Simulation summary

When MoOI$_2$ on the Si-terminated (110) surface of Mo$_5$Si$_3$ is calculated with detailed balance with unit sticking on optB88-vdW//rev-vdW-DF2 (remark: the same calculation in rev-vdW-DF2 missed its lab check on binding energies), the log10 of the desorption rate constant in s⁻¹ (200 °C) is -28.9, the log10 of the desorption rate constant in s⁻¹ (300 °C) is -20.4 and the log10 of the desorption rate constant in s⁻¹ (400 °C) is -14.5.

When a Zn atom (bonded to 4 O; 3.48 Å from the defect) at interstitial H (charge -1; as H on metal; nearest metals Zn at 1.7 Å, Zn at 1.8 Å, Ga at 3.0 Å, Ga at 3.0 Å and Zn at 3.2 Å) in InGaZnO$_4$ in the amorphous phase is calculated with r2SCAN meta-GGA (remark: such values missed their lab check; a learned potential made the glass; usually not the lowest form at this charge), the quadrupole coupling C_Q of ⁶⁷Zn is -19.1 MHz and the field-gradient asymmetry η is 0.53.

We ran HSE06 hybrid DFT on a Ti vacancy in a stack of monoclinic ZrO2(010) between TiN(001) electrodes with 5.5 more O per nm² (outermost electrode layer at interface 1, site coordinated by 5 N + 1 O, 9.2×10¹³ cm⁻²) (remark: one site in one model; only its sign was checked against measurements) and found that its shift of the electron barrier (positive if the effective work function rises) is -0.02 eV.

When a 4-layer stack of H-MoTe2 in AbA CaC AbA BaB stacking (anion positions in capital letters, lowest atomic plane first) is calculated with DFT-LDA (remark: not checked against measurements), the lattice constant (fixed at the lone layer's) is 3.465 Å, the electrostatic potential step (vacuum above minus below) is 0.1 mV and the out-of-plane 2D polarization (positive upward) is 0.001 pC/m.

We ran transition-state theory on r2SCAN+rVV10 on the reaction B-O + HCl → B-Cl + H-O of one molecule with one B-O bond in B- and P-doped silica glass with B:P:Si = 3:2:14 (simulated as Si$_{28}$B$_6$P$_4$O$_{75}$) (B–O scission at a site chosen as representative, 1.38 Å bond, target B bound to 3 O, leaving-group O shared by 1 B and 1 P with a bridging angle of 142°) (remark: not checked against measurements; the glass is a bond-switching model; no tunnelling or back reaction) and found that its log10 of the prefactor in s⁻¹ (including the zero-point term, 25 °C) is 12.7, its log10 of the rate constant in s⁻¹ (once the molecule is beside the bond, 400 °C) is 0.3, its log10 of the rate per bond in s⁻¹ (in equilibrium with the gas at 1 bar, 400 °C) is -5.7, its log10 of the prefactor in s⁻¹ (including the zero-point term, 400 °C) is 12.4, its log10 of the rate constant in s⁻¹ (once the molecule is beside the bond, 900 °C) is 5.3 and its log10 of the rate per bond in s⁻¹ (in equilibrium with the gas at 1 bar, 900 °C) is -0.9.

We ran r2SCAN meta-GGA on an O atom (bonded to 3 In; 3.14 Å from the defect) at interstitial H (charge +1; as a hydroxyl; nearest metals In at 2.6 Å, Zn at 2.6 Å, In at 2.7 Å, In at 3.1 Å and In at 3.2 Å) in amorphous In-Zn-O with In:Zn = 2:1 (remark: such values missed their lab check; a learned potential made the glass; includes a lasting rearrangement of the glass) and found that its quadrupole coupling C_Q of ¹⁷O is -4.41 MHz and its field-gradient asymmetry η is 0.66.

We ran r2SCAN+rVV10 on the band of the antisymmetric C-H stretch of CH3 bonded to N (the lower in wavenumber of 2 such; 3 modes per cell) at the reacting site after the step N-H* + Hf(NEtMe)4 → N-Hf(NEtMe)3* + HNEtMe on α-cristobalite SiO2(101) with 4.9 NH2 per nm² (1.6 nm² cell) (remark: such values missed their lab check in r2SCAN+rVV10; one of several forms of this termination; the product may have lower forms) and found that its harmonic wavenumber (intensity-weighted mean) is 2965 cm-1, its anharmonic wavenumber (Morse estimate) is 2835 cm-1 and its harmonic wavenumber with D in place of H is 2194 cm-1.

When a free-standing 0.78 nm diameter [110] nanowire of scandium trialuminide in Pm$\bar{3}$m (16-atom Al$_{12}$Sc$_4$ repeat unit) is calculated with r2SCAN meta-GGA (remark: magnetic here, unlike the bulk, perhaps spuriously; functionals differ widely on its moments; its moments gain little, and may vanish with more k-points), the density of states at the Fermi level is 0.533 states/(eV atom).

We ran transition-state theory on ωB97M-V//r2SCAN+rVV10 on (cyclopentadienyl)tris(dimethylamido)hafnium adsorbed on a full inhibitor layer of 1,2,4-triazole (bound by triazole + NH2* → C2H2N3* + NH3; 3.4 per nm²) on a-Si$_3$N$_4$ with 4.3 NH$_2$/nm² and 4.3 NH/nm² (cell footprint 1.16 nm²) (remark: not checked against measurements; one patch of a glass that a learned potential made; the slab has a lower form; with estimated vibrations) and found that its log10 of the rate constant of molecular desorption in s⁻¹ (150 °C) is 10.0 and its log10 of the rate constant of molecular desorption in s⁻¹ (250 °C) is 12.1.

When a surface Ru atom (bonded to H and 9 Ru, and to N of the adsorbate; 0.1 Å above the adsorbate-free surface's top heavy atom) beside the adsorbed product of the step NH3 → NH2* + H* (NH3 dissociates at a bond to H) on bare Ru(0001) surface (at a coverage of 0.99/nm²) is calculated with r2SCAN+rVV10 (remark: the product may have lower forms), the bond length Ru-H is 1.86 Å, the shortest bond length Ru-Ru is 2.61 Å, the longest bond length Ru-Ru is 2.77 Å and the bond length Ru-N (to the adsorbate) is 2.11 Å.

When a wurtzite Zn$_{0.67}$Mg$_{0.33}$O(0001) film sandwiched between two Al(111) electrodes under short-circuit boundary conditions (8 cation planes thick, ordered alloy with zigzag chains of the rarer cation, fcc Al strained to fit the film, single domain) is calculated with LDA on r2SCAN+rVV10 geometries (remark: the same calculation in r2SCAN+rVV10 missed its lab check; an electrode reconstructed; an interface reacted; carriers spilled into the film in r2SCAN+rVV10, so barriers and fields reflect a pinned band edge, not the interface; includes any change in the interface's bonding), the change in the electron barrier on polarization switching (pointing away from the electrode minus toward it) is 0.03 eV.

When Ru substituting for Sn (Ru$_\text{Sn}$) in rutile stannic oxide in P4$_2$/mnm (global-minimum configuration found for each charge state) is calculated with HSE06 hybrid DFT (remark: the supercell may bias an open shell's anisotropy; not checked against measurements), the slope of the formation energy with tensile biaxial strain in the (001) plane (charge +1, Fermi level at the valence band top) is 77 meV/% and the slope of the formation energy with tensile strain under uniaxial stress along [100] (charge +1, Fermi level at the valence band top) is 16 meV/%.

When substitutional Tc on the Ga site in beta-Ga2O3 in C2/m (gallium site having 6 oxygen neighbours, mean distance 2.00 Å, excess of spin-up over spin-down worth 2 μB at charge +2 and 3 μB at charge +1) is calculated with DD-r2SCAN (remark: such values missed their lab check), the emission width at 0 K (electron capture at charge +2) is 0.57 eV.

We ran r2SCAN meta-GGA on the 14 O atoms (those within 4 Å of the defect) at an O vacancy holding one H (charge +1; as H on metal; the missing O was bonded to 4 In; nearest metals In at 2.2 Å, In at 2.2 Å, In at 2.4 Å, In at 2.6 Å and In at 3.6 Å) in In$_2$O$_3$ in the amorphous phase (remark: not checked against measurements; a learned potential made the glass; includes a lasting rearrangement of the glass; without the cell's charged background, about 0.2 eV higher per unit of positive charge) and found that its mean initial-state O 1s binding-energy shift (relative to the same atoms without the defect) is 0.13 eV.

When the reaction Ge (adatom) + Ga (top layer) → Ge (top layer) + Ga (adatom) (an adatom's exchange into the top layer) on clean (11$\bar{2}$0)-oriented GaN surface (cell cross-section 1.14 nm² parallel to the surface) is calculated with HSE06-D3(BJ)//r2SCAN+rVV10 (remark: not checked against measurements), the reaction energy is -0.56 eV.

We ran HSE06 hybrid DFT on Fe interstitial migration in ferroelectric orthorhombic hafnium dioxide (path: the lowest for long-range travel along one line, charge 0) (remark: the supercell may bias an open shell's anisotropy; not checked against measurements) and found that its slope of the migration barrier with tensile biaxial strain in the (001) plane is -77 meV/% and its slope of the migration barrier with tensile strain under uniaxial stress along [100] is -59 meV/%.